Calculations on In5As3S3 [Cm] with r2SCAN meta-GGA yield a mean atomic volume of 28.4 Å³ per atom.
Calculations on NiZnGa [P42/mmc] with anisotropic Eliashberg theory in r2SCAN yield an anisotropic Eliashberg Tc (r2SCAN) of 0.0 K.
With r2SCAN meta-GGA, we obtain for CoPd2F9 [P-3] (temperature: 300) a 4ph scattering rate Γ_4ph normalised by the total rate for heat-carrying modes at room temperature (BTE with r2SCAN force constants) of 6.5 %, a Λ50 at room temperature (phonon BTE, r2SCAN) of 37.8 nm and a lattice thermal conductivity enhancement on isotopic purification at room temperature (r2SCAN) of 0.41 %.
With HSE06, on the structure from r2SCAN+U, of the electrons alone, at long wavelengths, we obtain for Sr2CoTeO6 [P21/c] a HSE06 refractive index of 1.945 and a HSE06 birefringence of 0.007.
With r2SCAN meta-GGA, we obtain for CdZn3O4 [P3m1] a mean atomic volume of 12.8 Å³ per atom.
Calculations on Sc3Sb2Te [Immm] with r2SCAN+rVV10 yield a net magnetization of 0.00 Bohr magnetons per atom.
Calculations on CaSn2O5 [Pbam] with PBEsol, harmonic yield a softest optical mode frequency at q = 0 in GGA-PBEsol (negative if unstable) of 55 cm-1, a highest zone-centre vibrational frequency in PBEsol neglecting LO–TO splitting of 714 cm-1, a lowest cell-doubling zone-boundary phonon frequency from PBEsol (imaginary frequencies given as negative) of -24 cm-1, a largest imaginary phonon frequency from PBEsol (shown as negative, 0 if none) of -24 cm-1 and a PBEsol highest phonon frequency ω_max of 716 cm-1.
Calculations on CuGa3P2Se2 [P-4m2] with an optimally tuned hybrid (PBE-based) yield an optimally tuned short-range exact-exchange fraction of 26.9 % and a Wannier spread Ω of the orbital used for tuning of 0.67 Å².
Calculations on brookite TiO2 [Pbca] with r2SCAN with independent particles and HSE06's gap, where absorption reaches 1 per μm (remark: 0.40 eV above the gap) yield a threshold energy hν for an absorption coefficient of 1 per micron of 4.31 eV.
With r2SCAN meta-GGA, we obtain for the PrPdSb (11-24) surface [P63/mmc] a surface energy σ of 0.96 J m-2.
With r2SCAN+rVV10, we obtain for Ca3PN [Pm-3m] a compression modulus of 70 GPa.
Calculations on CuCd2GaS4 [I-42m] with r2SCAN meta-GGA yield a calculated smallest direct band-gap energy Eg,dir of 0.98 eV.
Calculations on Dy3Mg8 [R-3m] with r2SCAN+rVV10 yield a heat of formation of -0.07 eV per atom.
With r2SCAN+rVV10, we obtain for VZn2 [I4/mmm] a largest atom-resolved magnetic moment of 1.57 μB, a Js of 0.00 T, a Fermi-level spin polarization magnitude of 0.00 % and a magnetic energy difference ΔE = E_other − EFM (lowest-energy other order) of -128 meV per magnetic atom.
Calculations on CrB-type LaGa with DFT (PBEsol) yield a net magnetization of 0.00 Bohr magnetons per atom.
Calculations on Li2CdSnS4 [Pmn21] (temperature: 300, mass of: Li, mass: 107.9) with Boltzmann equation in r2SCAN, with Li's mass set to 107.9 yield a share of κ_lat due to interband phonon tunnelling at room temperature (r2SCAN, Boltzmann equation, mass substitution on one element) of 2.52 %, a four-phonon contribution to the total scattering rate of heat-carrying phonons at room temperature with one element's mass modified (BTE, r2SCAN) of 14.1 %, a phonon MFP at 50% κL accumulation at room temperature from the r2SCAN BTE with the atomic mass of one element modified of 105.5 nm, a lattice thermal conductivity along the a axis at room temperature from the Boltzmann transport equation in r2SCAN with the atomic mass of one element changed of 5.05 W/m·K, a b-axis lattice thermal conductivity at room temperature (BTE, r2SCAN) with the atomic mass of one element changed of 3.28 W/m·K and a c-axis lattice thermal conductivity at room temperature from the Boltzmann transport equation in r2SCAN with the atomic mass of one element altered of 4.90 W/m·K.
With r2SCAN meta-GGA, we obtain for α-quartz SiO2 [P3221] a density ρ of 2.63 g/cm³, a decomposition energy (negative if stable) of -390 meV per atom and a cohesion energy of 6.47 eV per atom. In experiments on it, the density is 2.651 g/cm³ (β-quartz (low-temperature, trigonal), single crystal, 293 K) and the cohesive energy is 1851 kJ/mol (quartz, 0 K).
With Boltzmann equation in the hybrid HSE06, we obtain for TlNbB2O6 [Pna21] a HSE06 average phonon linewidth-to-frequency ratio at room temperature of 9.4 %.
Calculations on ScMnGe [P-62m] with r2SCAN meta-GGA yield a density ρ of 5.53 g/cm³, a decomposition energy (negative if stable) of -49 meV per atom, a cohesion energy of 4.39 eV per atom and a density of states at the Fermi energy of 0.62 per eV per atom.
With PBEsol, with HSE06's band energies, we obtain for Zn2GeSiAs4 [I-4] (carriers: electrons) an acoustic-phonon resistivity share ρac/ρ for electrons (nearest 5%) of 5 % and an electron density-of-states effective mass (HSE06) of 0.32 mₑ.
With r2SCAN+rVV10, from the optical spectrum, we obtain for Ca5Au2 [C2/c] a plasma frequency ωp of the free electrons of 2.95 eV.
Calculations on MgRh3H [Pm-3m] with r2SCAN meta-GGA yield a density ρ of 9.34 g/cm³, a decomposition energy (negative if stable) of 34 meV per atom, a cohesion energy of 4.32 eV per atom and a density of states at the Fermi energy of 0.48 per eV per atom.
Calculations on Na2MgSnTe4 [C2] with r2SCAN+rVV10 with independent particles and G0W0's gap, where absorption reaches 1 per μm (remark: by direct transitions alone, 0.26 eV above the indirect gap) yield a threshold energy hν for an absorption coefficient of 1 per micron of 2.46 eV.
With r2SCAN+rVV10, we obtain for gittinsite (CaZrSi2O7) a net magnetization of 0.00 Bohr magnetons per atom.